Computed values

HSE06 gives TiV2SiC4 [P3m1] a theoretical energy gap of 0.00 eV.
HSE06 predicts that Ni2Ge [Pmmn] has a theoretical energy gap of 0.00 eV.